First-principles data

r²SCAN+rVV10 gives indium cluster (n = 6) on a bare GaAs(110) substrate (most stable 3D or vertical isomer) a shortest In-In distance within the cluster of 2.89 Å, a shortest distance to a surface Ga atom of 2.76 Å, a net Bader charge on the cluster of 1.69 e, a net Hirshfeld spin moment on the cluster of 0.0 μB and an adhesion energy against the free cluster frozen in this shape (positive if bound) of 6.80 eV.
r²SCAN+rVV10 gives a 2-atom In cluster on monolayer MoSe2 (lowest flat-lying form) a shortest In-In distance within the cluster of 3.17 Å, a shortest distance to a surface Se atom of 2.86 Å, a net Bader charge on the cluster of 0.68 e, a net Hirshfeld spin moment on the cluster of 1.0 μB and an adhesion energy against the free cluster frozen in this shape (positive if bound) of 1.35 eV.